First-principles data

Task: estimate the r2SCANh result for Tl at the Cd position (Tl_Cd) in CdAl2SnO6 (cadmium aluminum tin oxide) (R3) (1 in every 7 substituted) (remark: doubtful).
Answer: total spin moment m_s of the cell 1 μ_B

Task: estimate the r2SCAN+D3(BJ) result for neutral Ir on the Ge site (Ir_Ge) in half-Heusler NbIrGe (supercell of 48 atoms).
Answer: total spin moment m_s of the cell 0.998 μ_B and largest local magnetic moment (spin contribution) 0.379 μ_B